First-principles data

According to ωB97M-V/SMD//B3LYP-D4, Si–N bond cleavage in Si(CH2SiH3)(OH)2-NHSiH3 (SiCN cluster model) by HF2⁻ and NH4⁺ in aqueous solution (3 more waters included explicitly, 1 mol dm⁻³ etchant with its components already associated, proceeds associatively) (remark: this method missed its lab check) has an electronic energy of the reactant complex relative to the separated reactants of -46.1 kJ/mol, an electronic energy of the first transition state relative to the separated reactants (Si-F forms) of -22.3 kJ/mol, an electronic energy of the intermediate relative to the separated reactants (adduct) of -73.2 kJ/mol, an electronic energy of the second transition state relative to the separated reactants (Si-N breaks) of -71.5 kJ/mol and an electronic energy of the product complex relative to the separated reactants of -88.1 kJ/mol.
At the ωB97M-V/SMD//B3LYP-D4 level, Nb-O bond breaking by H3PO4(aq) in Nb2O5 modeled as a NbO(OH)2-ONbO(OH)2 cluster (3 additional explicit waters, etchant concentration 1 mol/L, via initial coordination of the entering group to the metal) (remark: this method missed its lab check; includes the metal's uptake of water; the metal may hold too few waters; forms with a further bridge, which can be much lower, were left out) shows an electronic energy of the reactant complex relative to the separated reactants of -98.0 kJ/mol, an electronic energy of the first transition state relative to the separated reactants (Nb-O forms) of -105.0 kJ/mol, an electronic energy of the intermediate relative to the separated reactants (with the bond whole and a new group other than water on the metal) of -147.0 kJ/mol, an electronic energy of the second transition state relative to the separated reactants (Nb-O breaks) of -103.0 kJ/mol and an electronic energy of the product complex relative to the separated reactants of -123.9 kJ/mol.
According to ωB97M-V/SMD//B3LYP-D4, the aqueous Si(CH2SiH3)(OH)2-NHSiH3 + H3PO4 + H3O⁺ reaction (Si–N cleavage, SiCN cluster model) (3 more waters included explicitly, 1 mol dm⁻³ etchant with its components already associated, proceeds associatively) (remark: this method missed its lab check) has an electronic energy of the reactant complex relative to the separated reactants of -67.8 kJ/mol, an electronic energy of the first transition state relative to the separated reactants (Si-O forms) of -49.8 kJ/mol, an electronic energy of the intermediate relative to the separated reactants (adduct) of -86.6 kJ/mol, an electronic energy of the second transition state relative to the separated reactants (Si-N breaks) of -72.1 kJ/mol and an electronic energy of the product complex relative to the separated reactants of -128.0 kJ/mol.
At the ωB97M-V/SMD//B3LYP-D4 level, the aqueous reaction in which water splits the Si-O bond of the Al-silicate cluster SiF3-OAl(OH)2(H2O) (associative reaction in pure water with 3 more waters included explicitly) (remark: this method missed its lab check; includes the metal's uptake of water; the metal may hold too few waters; forms with a further bridge, which can be much lower, were left out) shows an electronic energy of the reactant complex relative to the separated reactants of -71.4 kJ/mol, an electronic energy of the first transition state relative to the separated reactants (Si-O forms and H transfer) of -41.8 kJ/mol, an electronic energy of the first intermediate relative to the separated reactants (adduct) of -87.5 kJ/mol, an electronic energy of the second transition state relative to the separated reactants (H transfer) of -40.7 kJ/mol, an electronic energy of the second intermediate relative to the separated reactants (adduct) of -59.5 kJ/mol and an electronic energy of the third transition state relative to the separated reactants (Si-O breaks) of -27.7 kJ/mol.